When Ag5 Au3 Pd1 Sn3 (space group #156) is calculated with r2SCAN+SOC, the density of states within about 0.4 eV of the Fermi level is 0.330 states/eV per atom.
We ran MS-PBEl on Y2Pd5SiGe (space group P4mm) and found that its density of states within about 0.4 eV of the Fermi level is 0.353 states/eV per atom.
When Ag substituting for Ni in BaNiGa2 (space group Cmcm) (1 in 8) is calculated with hybrid DFT (HSE06), the density of states within about 0.4 eV of the Fermi level is 0.428 states/eV per atom.
When a substitutional gold impurity at the silver site (13-fold site) in Ag4 Cu1 In1 (space group #123) (site fraction 1/16) is calculated with DFT (r2SCAN), the density of states within about 0.4 eV of the Fermi level is 0.286 states/eV per atom.
We ran HISS on a neutral Au vacancy (6-fold site) in SrPdAu4 (space group P-6m2) (36-atom cell) (remark: doubtful) and found that its density of states within about 0.4 eV of the Fermi level is 0.187 states/eV per atom.
We ran HISS on a neutral Zr vacancy in Hf2Zr2Co2In5 (space group P2/m) (33-atom cell) and found that its density of states within about 0.4 eV of the Fermi level is 0.389 states/eV per atom.
We ran AM05 on a substitutional yttrium impurity at the lanthanum site (9-fold site) in Ga3 La4 Ni1 (space group #25) (site fraction 1/16) and found that its density of states within about 0.4 eV of the Fermi level is 1.010 states/eV per atom.
When Hf2 Se6 Ti1 (space group #12) is calculated with rev-vdW-DF2, the density of states within about 0.4 eV of the Fermi level is 0.243 states/eV per atom.